Relaxed structures from a DFT study of these cases:
- a 2-atom Mg cluster on Pt(111)
- a single Mg adatom on Pt(111)
- a 3-atom Mg cluster on Pt(111)
- a 4-atom Mg cluster on Pt(111)
- a 5-atom Mg cluster on Pt(111)
- a 6-atom Mg cluster on Pt(111)

They can include metastable forms and reference structures, such as a clean host or a free molecule. Learned potentials proposed many of the starting structures, and made any amorphous part.

A slab (Mg4Pt64), relaxed in r2SCAN+rVV10 with the first 32 atoms held:
68
Lattice="11.1036 0 0 5.5518 9.616 0 0 0 25.3" pbc="T T F"
Pt 1.388 0.801 2
Pt 4.164 0.801 2
Pt 6.94 0.801 2
Pt 9.716 0.801 2
Pt 2.776 3.205 2
Pt 5.552 3.205 2
Pt 8.328 3.205 2
Pt 11.104 3.205 2
Pt 4.164 5.609 2
Pt 6.94 5.609 2
Pt 9.716 5.609 2
Pt 12.492 5.609 2
Pt 5.552 8.013 2
Pt 8.328 8.013 2
Pt 11.104 8.013 2
Pt 13.879 8.013 2
Pt 2.776 1.603 4.266
Pt 5.552 1.603 4.266
Pt 8.328 1.603 4.266
Pt 11.104 1.603 4.266
Pt 4.164 4.007 4.266
Pt 6.94 4.007 4.266
Pt 9.716 4.007 4.266
Pt 12.492 4.007 4.266
Pt 5.552 6.411 4.266
Pt 8.328 6.411 4.266
Pt 11.104 6.411 4.266
Pt 13.879 6.411 4.266
Pt 6.94 8.815 4.266
Pt 9.716 8.815 4.266
Pt 12.492 8.815 4.266
Pt 15.267 8.815 4.266
Pt 0.002 -0.001 6.542
Pt 8.325 0.003 6.536
Pt 1.393 2.385 6.534
Pt 4.167 2.388 6.54
Pt 9.716 2.389 6.523
Pt 2.78 4.801 6.496
Pt 5.555 4.798 6.512
Pt 8.324 4.799 6.507
Pt 11.105 4.799 6.506
Pt 6.941 7.209 6.521
Pt 9.712 7.215 6.51
Pt 12.499 7.215 6.511
Pt 15.267 7.217 6.51
Pt 8.323 9.614 6.543
Pt 11.111 9.614 6.541
Pt 6.935 2.389 6.551
Pt 5.503 3.231 8.847
Pt 8.379 3.234 8.819
Pt 11.105 3.209 8.809
Pt 2.759 3.253 8.828
Pt 4.152 5.604 8.794
Pt 6.942 5.586 8.814
Pt 9.716 5.594 8.798
Pt 12.498 5.595 8.795
Pt 5.552 7.937 8.827
Pt 11.106 7.921 8.817
Pt 8.329 7.967 8.826
Pt 13.884 7.99 8.825
Pt 1.397 0.795 8.904
Pt 4.166 0.772 8.872
Pt 6.955 0.769 8.916
Pt 9.681 0.815 8.857
Mg 6.99 2.568 10.818
Mg 16.592 9.508 10.81
Mg 2.85 1.739 10.865
Mg 11.069 9.38 10.863

A slab (Mg4Pt64, net moment 5.6 μB), relaxed in r2SCAN+rVV10 with the first 32 atoms held:
68
Lattice="11.1036 0 0 5.5518 9.616 0 0 0 25.3" pbc="T T F"
Pt 1.388 0.801 2
Pt 4.164 0.801 2
Pt 6.94 0.801 2
Pt 9.716 0.801 2
Pt 2.776 3.205 2
Pt 5.552 3.205 2
Pt 8.328 3.205 2
Pt 11.104 3.205 2
Pt 4.164 5.609 2
Pt 6.94 5.609 2
Pt 9.716 5.609 2
Pt 12.492 5.609 2
Pt 5.552 8.013 2
Pt 8.328 8.013 2
Pt 11.104 8.013 2
Pt 13.879 8.013 2
Pt 2.776 1.603 4.266
Pt 5.552 1.603 4.266
Pt 8.328 1.603 4.266
Pt 11.104 1.603 4.266
Pt 4.164 4.007 4.266
Pt 6.94 4.007 4.266
Pt 9.716 4.007 4.266
Pt 12.492 4.007 4.266
Pt 5.552 6.411 4.266
Pt 8.328 6.411 4.266
Pt 11.104 6.411 4.266
Pt 13.879 6.411 4.266
Pt 6.94 8.815 4.266
Pt 9.716 8.815 4.266
Pt 12.492 8.815 4.266
Pt 15.267 8.815 4.266
Pt 2.776 0.001 6.503
Pt 5.561 0.001 6.501
Pt 11.095 0.001 6.501
Pt 4.169 2.412 6.501
Pt 6.94 2.405 6.512
Pt 9.716 2.405 6.512
Pt 12.487 2.412 6.501
Pt 5.532 4.82 6.532
Pt 8.328 4.809 6.512
Pt 11.125 4.821 6.532
Pt 6.936 7.205 6.501
Pt 9.719 7.205 6.501
Pt 13.88 9.594 6.532
Pt 13.879 4.825 6.555
Pt 12.505 7.204 6.555
Pt 15.255 7.205 6.554
Pt 1.386 0.805 8.784
Pt 4.169 0.805 8.784
Pt 6.941 0.815 8.807
Pt 9.716 0.815 8.807
Pt 2.776 3.138 8.782
Pt 5.564 3.201 8.807
Pt 8.328 3.206 8.804
Pt 11.092 3.2 8.807
Pt 6.951 5.604 8.807
Pt 9.705 5.603 8.807
Pt 5.613 8.049 8.784
Pt 8.329 8.011 8.784
Pt 11.045 8.048 8.781
Pt 4.198 5.592 8.922
Pt 12.458 5.591 8.929
Pt 13.881 8.053 8.922
Mg 2.788 4.488 10.885
Mg 4.437 7.37 10.883
Mg 12.219 7.383 10.885
Mg 13.863 6.403 13.264

A slab (Mg4Pt64, net moment 6.1 μB), relaxed in r2SCAN+rVV10 with the first 32 atoms held:
68
Lattice="11.1036 0 0 5.5518 9.616 0 0 0 25.3" pbc="T T F"
Pt 1.388 0.801 2
Pt 4.164 0.801 2
Pt 6.94 0.801 2
Pt 9.716 0.801 2
Pt 2.776 3.205 2
Pt 5.552 3.205 2
Pt 8.328 3.205 2
Pt 11.104 3.205 2
Pt 4.164 5.609 2
Pt 6.94 5.609 2
Pt 9.716 5.609 2
Pt 12.492 5.609 2
Pt 5.552 8.013 2
Pt 8.328 8.013 2
Pt 11.104 8.013 2
Pt 13.879 8.013 2
Pt 2.776 1.603 4.266
Pt 5.552 1.603 4.266
Pt 8.328 1.603 4.266
Pt 11.104 1.603 4.266
Pt 4.164 4.007 4.266
Pt 6.94 4.007 4.266
Pt 9.716 4.007 4.266
Pt 12.492 4.007 4.266
Pt 5.552 6.411 4.266
Pt 8.328 6.411 4.266
Pt 11.104 6.411 4.266
Pt 13.879 6.411 4.266
Pt 6.94 8.815 4.266
Pt 9.716 8.815 4.266
Pt 12.492 8.815 4.266
Pt 15.267 8.815 4.266
Pt 1.393 2.401 6.509
Pt 4.163 2.409 6.514
Pt 6.933 2.401 6.509
Pt 9.715 2.4 6.489
Pt 2.79 4.821 6.531
Pt 5.537 4.821 6.531
Pt 8.323 4.81 6.489
Pt 11.107 4.811 6.49
Pt 6.921 7.219 6.531
Pt 9.715 7.219 6.509
Pt 12.509 7.219 6.532
Pt 5.548 9.597 6.531
Pt 8.324 9.614 6.514
Pt 11.107 9.614 6.514
Pt 13.882 9.597 6.531
Pt 4.164 7.213 6.588
Pt 1.395 0.808 8.806
Pt 4.164 0.802 8.793
Pt 6.931 0.807 8.807
Pt 9.716 0.857 8.793
Pt 2.774 3.196 8.806
Pt 5.552 3.197 8.807
Pt 8.33 3.207 8.781
Pt 11.099 3.207 8.781
Pt 6.987 5.583 8.793
Pt 9.714 5.605 8.781
Pt 12.443 5.582 8.794
Pt 8.336 8.018 8.806
Pt 11.094 8.017 8.807
Pt 4.163 5.579 8.936
Pt 5.578 8.029 8.938
Pt 13.852 8.029 8.937
Mg 5.825 6.248 10.907
Mg 13.604 6.253 10.907
Mg 15.263 9.135 10.907
Mg 4.168 7.217 13.289

A slab (Mg4Pt64), relaxed in RPBE with the first 32 atoms held:
68
Lattice="11.2939 0 0 5.6469 9.7808 0 0 0 25.7336" pbc="T T F"
Pt 1.412 0.815 2.034
Pt 4.235 0.815 2.034
Pt 7.059 0.815 2.034
Pt 9.883 0.815 2.034
Pt 2.824 3.26 2.034
Pt 5.647 3.26 2.034
Pt 8.471 3.26 2.034
Pt 11.294 3.26 2.034
Pt 4.235 5.705 2.034
Pt 7.059 5.705 2.034
Pt 9.883 5.705 2.034
Pt 12.706 5.705 2.034
Pt 5.647 8.15 2.034
Pt 8.471 8.15 2.034
Pt 11.294 8.15 2.034
Pt 14.117 8.15 2.034
Pt 2.824 1.631 4.339
Pt 5.647 1.631 4.339
Pt 8.471 1.631 4.339
Pt 11.294 1.631 4.339
Pt 4.235 4.076 4.339
Pt 7.059 4.076 4.339
Pt 9.883 4.076 4.339
Pt 12.706 4.076 4.339
Pt 5.647 6.521 4.339
Pt 8.471 6.521 4.339
Pt 11.294 6.521 4.339
Pt 14.117 6.521 4.339
Pt 7.059 8.966 4.339
Pt 9.883 8.966 4.339
Pt 12.706 8.966 4.339
Pt 15.529 8.966 4.339
Pt -0.001 0 6.648
Pt 8.471 0.002 6.642
Pt 1.415 2.429 6.639
Pt 4.237 2.431 6.644
Pt 9.88 2.431 6.633
Pt 2.826 4.885 6.605
Pt 5.65 4.883 6.618
Pt 8.465 4.88 6.614
Pt 11.292 4.883 6.614
Pt 7.059 7.334 6.629
Pt 9.879 7.338 6.619
Pt 12.712 7.338 6.619
Pt 15.527 7.34 6.617
Pt 8.463 9.776 6.644
Pt 11.302 9.778 6.643
Pt 7.053 2.431 6.658
Pt 4.22 5.701 8.94
Pt 9.88 5.691 8.944
Pt 12.708 5.692 8.941
Pt 1.421 0.816 9.035
Pt 4.237 0.787 8.998
Pt 9.843 0.831 9.01
Pt 2.801 3.312 8.981
Pt 5.591 3.292 8.99
Pt 8.519 3.291 8.972
Pt 11.292 3.269 8.954
Pt 7.06 5.682 8.959
Pt 5.644 8.073 8.976
Pt 8.47 8.103 8.972
Pt 11.295 8.056 8.972
Pt 14.123 8.123 8.968
Pt 7.075 0.771 9.051
Mg 2.901 1.732 11.048
Mg 7.089 2.58 10.998
Mg 11.239 9.573 11.048
Mg 5.614 9.692 10.992

A slab (Mg4Pt64), relaxed in PBEsol with the first 32 atoms held:
68
Lattice="11.0829 0 0 5.5415 9.5981 0 0 0 25.2529" pbc="T T F"
Pt 1.386 0.799 1.996
Pt 4.156 0.799 1.996
Pt 6.927 0.799 1.996
Pt 9.698 0.799 1.996
Pt 2.771 3.199 1.996
Pt 5.542 3.199 1.996
Pt 8.312 3.199 1.996
Pt 11.083 3.199 1.996
Pt 4.156 5.599 1.996
Pt 6.927 5.599 1.996
Pt 9.698 5.599 1.996
Pt 12.469 5.599 1.996
Pt 5.542 7.998 1.996
Pt 8.312 7.998 1.996
Pt 11.083 7.998 1.996
Pt 13.853 7.998 1.996
Pt 2.771 1.6 4.258
Pt 5.542 1.6 4.258
Pt 8.312 1.6 4.258
Pt 11.083 1.6 4.258
Pt 4.156 4 4.258
Pt 6.927 4 4.258
Pt 9.698 4 4.258
Pt 12.469 4 4.258
Pt 5.542 6.399 4.258
Pt 8.312 6.399 4.258
Pt 11.083 6.399 4.258
Pt 13.853 6.399 4.258
Pt 6.927 8.799 4.258
Pt 9.698 8.799 4.258
Pt 12.469 8.799 4.258
Pt 15.239 8.799 4.258
Pt 8.31 0 6.517
Pt 1.387 2.386 6.515
Pt 4.157 2.389 6.518
Pt 6.922 2.389 6.529
Pt 9.699 2.389 6.506
Pt 2.774 4.797 6.483
Pt 5.544 4.795 6.498
Pt 8.307 4.794 6.493
Pt 11.083 4.794 6.495
Pt 6.928 7.197 6.507
Pt 9.693 7.2 6.496
Pt 12.475 7.2 6.496
Pt 15.237 7.203 6.497
Pt 5.541 9.596 6.52
Pt 8.306 9.593 6.521
Pt 11.089 9.595 6.517
Pt 4.156 0.778 8.823
Pt 9.662 0.818 8.819
Pt 2.753 3.249 8.795
Pt 5.493 3.227 8.811
Pt 8.36 3.231 8.787
Pt 11.084 3.206 8.787
Pt 4.144 5.598 8.771
Pt 6.929 5.58 8.791
Pt 9.696 5.588 8.774
Pt 12.473 5.589 8.77
Pt 5.541 7.929 8.794
Pt 11.084 7.914 8.783
Pt 8.312 7.96 8.806
Pt 13.857 7.979 8.801
Pt 1.392 0.798 8.854
Pt 6.94 0.771 8.865
Mg 2.844 1.728 10.843
Mg 6.973 2.555 10.801
Mg 11.041 9.375 10.841
Mg 16.566 9.506 10.792

A slab (Mg4Pt64, net moment 0.9 μB), relaxed in RPBE with the first 32 atoms held:
68
Lattice="11.2939 0 0 5.6469 9.7808 0 0 0 25.7336" pbc="T T F"
Pt 1.412 0.815 2.034
Pt 4.235 0.815 2.034
Pt 7.059 0.815 2.034
Pt 9.883 0.815 2.034
Pt 2.824 3.26 2.034
Pt 5.647 3.26 2.034
Pt 8.471 3.26 2.034
Pt 11.294 3.26 2.034
Pt 4.235 5.705 2.034
Pt 7.059 5.705 2.034
Pt 9.883 5.705 2.034
Pt 12.706 5.705 2.034
Pt 5.647 8.15 2.034
Pt 8.471 8.15 2.034
Pt 11.294 8.15 2.034
Pt 14.117 8.15 2.034
Pt 2.824 1.631 4.339
Pt 5.647 1.631 4.339
Pt 8.471 1.631 4.339
Pt 11.294 1.631 4.339
Pt 4.235 4.076 4.339
Pt 7.059 4.076 4.339
Pt 9.883 4.076 4.339
Pt 12.706 4.076 4.339
Pt 5.647 6.521 4.339
Pt 8.471 6.521 4.339
Pt 11.294 6.521 4.339
Pt 14.117 6.521 4.339
Pt 7.059 8.966 4.339
Pt 9.883 8.966 4.339
Pt 12.706 8.966 4.339
Pt 15.529 8.966 4.339
Pt 2.824 0.001 6.615
Pt 5.656 0.001 6.612
Pt 11.285 0.001 6.612
Pt 7.059 2.446 6.624
Pt 9.882 2.446 6.624
Pt 4.241 2.453 6.612
Pt 12.701 2.453 6.612
Pt 5.627 4.903 6.643
Pt 8.471 4.891 6.624
Pt 11.315 4.903 6.644
Pt 7.055 7.328 6.612
Pt 9.886 7.328 6.612
Pt 14.118 9.758 6.644
Pt 14.117 4.907 6.667
Pt 12.72 7.328 6.668
Pt 15.516 7.329 6.666
Pt 1.41 0.818 8.935
Pt 4.241 0.819 8.935
Pt 2.824 3.192 8.932
Pt 8.472 8.149 8.935
Pt 5.709 8.187 8.934
Pt 11.234 8.186 8.932
Pt 7.06 0.829 8.959
Pt 9.883 0.829 8.958
Pt 5.659 3.256 8.959
Pt 8.47 3.261 8.955
Pt 11.282 3.255 8.958
Pt 7.071 5.7 8.958
Pt 9.871 5.699 8.958
Pt 4.27 5.688 9.075
Pt 12.672 5.687 9.082
Pt 14.119 8.191 9.075
Mg 2.835 4.565 11.071
Mg 4.513 7.496 11.069
Mg 12.428 7.51 11.071
Mg 14.101 6.512 13.491

A slab (Mg4Pt64), relaxed in PBEsol with the first 32 atoms held:
68
Lattice="11.0829 0 0 5.5415 9.5981 0 0 0 25.2529" pbc="T T F"
Pt 1.386 0.799 1.996
Pt 4.156 0.799 1.996
Pt 6.927 0.799 1.996
Pt 9.698 0.799 1.996
Pt 2.771 3.199 1.996
Pt 5.542 3.199 1.996
Pt 8.312 3.199 1.996
Pt 11.083 3.199 1.996
Pt 4.156 5.599 1.996
Pt 6.927 5.599 1.996
Pt 9.698 5.599 1.996
Pt 12.469 5.599 1.996
Pt 5.542 7.998 1.996
Pt 8.312 7.998 1.996
Pt 11.083 7.998 1.996
Pt 13.853 7.998 1.996
Pt 2.771 1.6 4.258
Pt 5.542 1.6 4.258
Pt 8.312 1.6 4.258
Pt 11.083 1.6 4.258
Pt 4.156 4 4.258
Pt 6.927 4 4.258
Pt 9.698 4 4.258
Pt 12.469 4 4.258
Pt 5.542 6.399 4.258
Pt 8.312 6.399 4.258
Pt 11.083 6.399 4.258
Pt 13.853 6.399 4.258
Pt 6.927 8.799 4.258
Pt 9.698 8.799 4.258
Pt 12.469 8.799 4.258
Pt 15.239 8.799 4.258
Pt 2.771 0.001 6.492
Pt 5.55 0.003 6.487
Pt 11.075 0.003 6.487
Pt 4.163 2.406 6.487
Pt 6.928 2.401 6.502
Pt 9.697 2.401 6.501
Pt 12.462 2.406 6.487
Pt 5.528 4.808 6.515
Pt 8.313 4.799 6.501
Pt 11.098 4.808 6.516
Pt 13.854 4.812 6.533
Pt 6.925 7.191 6.487
Pt 9.7 7.191 6.487
Pt 12.479 7.193 6.533
Pt 15.229 7.194 6.532
Pt 13.854 9.583 6.515
Pt 1.382 0.802 8.761
Pt 4.158 0.802 8.761
Pt 6.926 0.816 8.786
Pt 9.699 0.816 8.785
Pt 2.771 3.13 8.752
Pt 5.554 3.192 8.786
Pt 8.313 3.2 8.782
Pt 11.072 3.193 8.785
Pt 6.941 5.593 8.785
Pt 9.686 5.593 8.785
Pt 5.603 8.034 8.753
Pt 8.312 7.996 8.761
Pt 11.022 8.034 8.752
Pt 4.194 5.579 8.876
Pt 12.434 5.58 8.88
Pt 13.854 8.042 8.876
Mg 2.78 4.489 10.85
Mg 4.422 7.352 10.848
Mg 12.203 7.363 10.85
Mg 13.84 6.393 13.265

A slab (Mg5Pt64), relaxed in r2SCAN+rVV10 with the first 32 atoms held:
69
Lattice="11.1036 0 0 5.5518 9.616 0 0 0 25.3" pbc="T T F"
Pt 1.388 0.801 2
Pt 4.164 0.801 2
Pt 6.94 0.801 2
Pt 9.716 0.801 2
Pt 2.776 3.205 2
Pt 5.552 3.205 2
Pt 8.328 3.205 2
Pt 11.104 3.205 2
Pt 4.164 5.609 2
Pt 6.94 5.609 2
Pt 9.716 5.609 2
Pt 12.492 5.609 2
Pt 5.552 8.013 2
Pt 8.328 8.013 2
Pt 11.104 8.013 2
Pt 13.879 8.013 2
Pt 2.776 1.603 4.266
Pt 5.552 1.603 4.266
Pt 8.328 1.603 4.266
Pt 11.104 1.603 4.266
Pt 4.164 4.007 4.266
Pt 6.94 4.007 4.266
Pt 9.716 4.007 4.266
Pt 12.492 4.007 4.266
Pt 5.552 6.411 4.266
Pt 8.328 6.411 4.266
Pt 11.104 6.411 4.266
Pt 13.879 6.411 4.266
Pt 6.94 8.815 4.266
Pt 9.716 8.815 4.266
Pt 12.492 8.815 4.266
Pt 15.267 8.815 4.266
Pt 1.394 2.401 6.516
Pt 4.154 2.402 6.535
Pt 6.924 2.394 6.526
Pt 9.706 2.396 6.511
Pt 5.545 4.805 6.501
Pt 8.319 4.8 6.506
Pt 11.103 4.813 6.506
Pt 13.87 4.808 6.545
Pt 4.161 7.206 6.529
Pt 6.943 7.216 6.533
Pt 9.708 7.215 6.54
Pt 12.492 7.204 6.535
Pt 8.325 9.601 6.542
Pt 13.868 9.607 6.534
Pt 16.646 9.606 6.514
Pt 5.545 0.002 6.551
Pt 1.328 0.826 8.814
Pt 9.738 0.816 8.835
Pt 5.541 3.241 8.848
Pt 8.314 3.193 8.814
Pt 11.089 3.197 8.794
Pt 9.691 5.524 8.806
Pt 4.197 5.58 8.844
Pt 6.925 5.59 8.801
Pt 5.555 8.007 8.831
Pt 11.133 8.021 8.836
Pt 4.137 0.806 8.872
Pt 6.936 0.814 8.888
Pt 2.75 3.208 8.851
Pt 12.428 5.574 8.884
Pt 8.307 7.973 8.922
Pt 13.89 7.98 8.87
Mg 13.886 6.289 10.843
Mg 9.881 7.017 10.823
Mg 2.601 0.09 10.858
Mg 5.511 1.666 10.874
Mg 13.956 9.613 10.855

A slab (Mg5Pt64), relaxed in r2SCAN+rVV10 with the first 32 atoms held:
69
Lattice="11.1036 0 0 5.5518 9.616 0 0 0 25.3" pbc="T T F"
Pt 1.388 0.801 2
Pt 4.164 0.801 2
Pt 6.94 0.801 2
Pt 9.716 0.801 2
Pt 2.776 3.205 2
Pt 5.552 3.205 2
Pt 8.328 3.205 2
Pt 11.104 3.205 2
Pt 4.164 5.609 2
Pt 6.94 5.609 2
Pt 9.716 5.609 2
Pt 12.492 5.609 2
Pt 5.552 8.013 2
Pt 8.328 8.013 2
Pt 11.104 8.013 2
Pt 13.879 8.013 2
Pt 2.776 1.603 4.266
Pt 5.552 1.603 4.266
Pt 8.328 1.603 4.266
Pt 11.104 1.603 4.266
Pt 4.164 4.007 4.266
Pt 6.94 4.007 4.266
Pt 9.716 4.007 4.266
Pt 12.492 4.007 4.266
Pt 5.552 6.411 4.266
Pt 8.328 6.411 4.266
Pt 11.104 6.411 4.266
Pt 13.879 6.411 4.266
Pt 6.94 8.815 4.266
Pt 9.716 8.815 4.266
Pt 12.492 8.815 4.266
Pt 15.267 8.815 4.266
Pt 8.34 0.004 6.512
Pt 11.097 0.003 6.518
Pt 4.156 2.405 6.497
Pt 6.95 2.407 6.505
Pt 12.483 2.418 6.529
Pt 2.787 4.812 6.525
Pt 5.554 4.808 6.537
Pt 8.341 4.799 6.547
Pt 4.174 7.201 6.544
Pt 6.952 7.201 6.529
Pt 9.716 7.198 6.525
Pt 12.489 7.203 6.507
Pt 8.318 9.612 6.497
Pt 11.107 9.611 6.507
Pt 9.723 2.404 6.561
Pt 11.107 4.799 6.552
Pt 1.415 0.809 8.799
Pt 4.164 0.795 8.79
Pt 6.937 0.791 8.803
Pt 5.54 3.125 8.804
Pt 2.785 3.194 8.815
Pt 12.546 5.637 8.828
Pt 5.636 8.043 8.822
Pt 11.108 8.024 8.815
Pt 13.827 8.038 8.802
Pt 8.366 8.063 8.845
Pt 9.724 0.727 8.871
Pt 8.277 3.198 8.86
Pt 11.128 3.186 8.922
Pt 4.16 5.593 8.91
Pt 6.945 5.609 8.864
Pt 9.725 5.619 8.895
Mg 9.6 2.284 10.85
Mg 15.255 7.43 10.797
Mg 5.615 4.581 10.851
Mg 11.266 4.922 10.874
Mg 8.28 6.509 10.877

A slab (Mg5Pt64), relaxed in r2SCAN+rVV10 with the first 32 atoms held:
69
Lattice="11.1036 0 0 5.5518 9.616 0 0 0 25.3" pbc="T T F"
Pt 1.388 0.801 2
Pt 4.164 0.801 2
Pt 6.94 0.801 2
Pt 9.716 0.801 2
Pt 2.776 3.205 2
Pt 5.552 3.205 2
Pt 8.328 3.205 2
Pt 11.104 3.205 2
Pt 4.164 5.609 2
Pt 6.94 5.609 2
Pt 9.716 5.609 2
Pt 12.492 5.609 2
Pt 5.552 8.013 2
Pt 8.328 8.013 2
Pt 11.104 8.013 2
Pt 13.879 8.013 2
Pt 2.776 1.603 4.266
Pt 5.552 1.603 4.266
Pt 8.328 1.603 4.266
Pt 11.104 1.603 4.266
Pt 4.164 4.007 4.266
Pt 6.94 4.007 4.266
Pt 9.716 4.007 4.266
Pt 12.492 4.007 4.266
Pt 5.552 6.411 4.266
Pt 8.328 6.411 4.266
Pt 11.104 6.411 4.266
Pt 13.879 6.411 4.266
Pt 6.94 8.815 4.266
Pt 9.716 8.815 4.266
Pt 12.492 8.815 4.266
Pt 15.267 8.815 4.266
Pt 2.774 0.01 6.508
Pt 8.332 0.009 6.509
Pt 11.105 0.014 6.514
Pt 4.166 2.404 6.501
Pt 6.941 2.404 6.501
Pt 9.725 2.424 6.528
Pt 12.485 2.424 6.528
Pt 5.553 4.816 6.517
Pt 8.341 4.821 6.532
Pt 13.868 4.82 6.531
Pt 6.945 7.214 6.509
Pt 9.723 7.21 6.544
Pt 12.486 7.21 6.545
Pt 15.265 7.214 6.51
Pt 11.105 9.6 6.526
Pt 11.105 4.822 6.575
Pt 1.386 0.823 8.811
Pt 4.166 0.817 8.806
Pt 6.94 0.817 8.807
Pt 9.72 0.822 8.811
Pt 2.829 3.193 8.816
Pt 5.553 3.206 8.798
Pt 8.279 3.193 8.815
Pt 4.184 5.622 8.818
Pt 6.923 5.623 8.818
Pt 5.552 8.03 8.791
Pt 8.275 8.06 8.807
Pt 13.933 8.058 8.807
Pt 11.105 3.205 8.902
Pt 9.682 5.62 8.91
Pt 12.528 5.619 8.911
Pt 11.104 8.05 8.895
Mg 9.509 3.868 10.918
Mg 12.697 3.862 10.919
Mg 9.509 7.379 10.903
Mg 12.699 7.378 10.904
Mg 11.104 5.631 12.756

A slab (Mg5Pt64), relaxed in RPBE with the first 32 atoms held:
69
Lattice="11.2939 0 0 5.6469 9.7808 0 0 0 25.7336" pbc="T T F"
Pt 1.412 0.815 2.034
Pt 4.235 0.815 2.034
Pt 7.059 0.815 2.034
Pt 9.883 0.815 2.034
Pt 2.824 3.26 2.034
Pt 5.647 3.26 2.034
Pt 8.471 3.26 2.034
Pt 11.294 3.26 2.034
Pt 4.235 5.705 2.034
Pt 7.059 5.705 2.034
Pt 9.883 5.705 2.034
Pt 12.706 5.705 2.034
Pt 5.647 8.15 2.034
Pt 8.471 8.15 2.034
Pt 11.294 8.15 2.034
Pt 14.117 8.15 2.034
Pt 2.824 1.631 4.339
Pt 5.647 1.631 4.339
Pt 8.471 1.631 4.339
Pt 11.294 1.631 4.339
Pt 4.235 4.076 4.339
Pt 7.059 4.076 4.339
Pt 9.883 4.076 4.339
Pt 12.706 4.076 4.339
Pt 5.647 6.521 4.339
Pt 8.471 6.521 4.339
Pt 11.294 6.521 4.339
Pt 14.117 6.521 4.339
Pt 7.059 8.966 4.339
Pt 9.883 8.966 4.339
Pt 12.706 8.966 4.339
Pt 15.529 8.966 4.339
Pt 5.648 0.008 6.65
Pt 1.425 2.444 6.626
Pt 7.05 2.45 6.63
Pt 9.88 2.439 6.622
Pt 4.233 2.454 6.639
Pt 5.647 4.891 6.618
Pt 8.473 4.891 6.618
Pt 11.297 4.898 6.616
Pt 4.247 7.328 6.633
Pt 7.07 7.342 6.64
Pt 9.883 7.343 6.648
Pt 12.717 7.329 6.635
Pt 5.645 9.776 6.628
Pt 8.471 9.77 6.647
Pt 14.118 9.779 6.634
Pt 14.115 4.895 6.654
Pt 11.291 3.256 8.941
Pt 7.057 5.692 8.948
Pt 1.362 0.845 8.973
Pt 4.218 0.837 8.994
Pt 9.917 0.838 9.002
Pt 7.076 0.852 9.008
Pt 2.811 3.272 8.997
Pt 5.65 3.302 9.01
Pt 8.475 3.262 8.96
Pt 9.874 5.634 8.969
Pt 4.276 5.682 9.007
Pt 12.655 5.669 9.026
Pt 14.157 8.13 8.987
Pt 5.669 8.151 8.978
Pt 11.352 8.176 8.97
Pt 8.463 8.113 9.067
Mg 2.709 0.096 11.041
Mg 14.088 6.472 11.025
Mg 10.099 7.201 11.013
Mg 14.128 9.749 11.04
Mg 5.623 1.624 11.058

A slab (Mg5Pt64), relaxed in PBEsol with the first 32 atoms held:
69
Lattice="11.0829 0 0 5.5415 9.5981 0 0 0 25.2529" pbc="T T F"
Pt 1.386 0.799 1.996
Pt 4.156 0.799 1.996
Pt 6.927 0.799 1.996
Pt 9.698 0.799 1.996
Pt 2.771 3.199 1.996
Pt 5.542 3.199 1.996
Pt 8.312 3.199 1.996
Pt 11.083 3.199 1.996
Pt 4.156 5.599 1.996
Pt 6.927 5.599 1.996
Pt 9.698 5.599 1.996
Pt 12.469 5.599 1.996
Pt 5.542 7.998 1.996
Pt 8.312 7.998 1.996
Pt 11.083 7.998 1.996
Pt 13.853 7.998 1.996
Pt 2.771 1.6 4.258
Pt 5.542 1.6 4.258
Pt 8.312 1.6 4.258
Pt 11.083 1.6 4.258
Pt 4.156 4 4.258
Pt 6.927 4 4.258
Pt 9.698 4 4.258
Pt 12.469 4 4.258
Pt 5.542 6.399 4.258
Pt 8.312 6.399 4.258
Pt 11.083 6.399 4.258
Pt 13.853 6.399 4.258
Pt 6.927 8.799 4.258
Pt 9.698 8.799 4.258
Pt 12.469 8.799 4.258
Pt 15.239 8.799 4.258
Pt 5.547 0.01 6.525
Pt 8.318 0.002 6.512
Pt 1.402 2.407 6.503
Pt 4.159 2.41 6.517
Pt 6.926 2.404 6.509
Pt 9.701 2.4 6.499
Pt 2.776 4.806 6.528
Pt 5.55 4.804 6.491
Pt 8.316 4.802 6.497
Pt 11.09 4.808 6.493
Pt 4.17 7.198 6.511
Pt 6.94 7.208 6.518
Pt 9.703 7.207 6.522
Pt 12.482 7.197 6.513
Pt 5.544 9.596 6.502
Pt 8.318 9.593 6.52
Pt 1.349 0.838 8.785
Pt 4.153 0.82 8.822
Pt 6.949 0.831 8.836
Pt 9.741 0.83 8.813
Pt 2.772 3.216 8.826
Pt 5.558 3.248 8.822
Pt 8.325 3.205 8.79
Pt 11.092 3.206 8.773
Pt 9.699 5.54 8.79
Pt 4.211 5.586 8.817
Pt 6.939 5.598 8.78
Pt 12.433 5.577 8.839
Pt 5.569 8.008 8.811
Pt 11.14 8.026 8.799
Pt 13.891 7.983 8.819
Pt 8.315 7.975 8.88
Mg 2.628 0.108 10.839
Mg 13.862 6.313 10.824
Mg 9.909 7.056 10.818
Mg 13.919 9.594 10.838
Mg 5.522 1.642 10.856
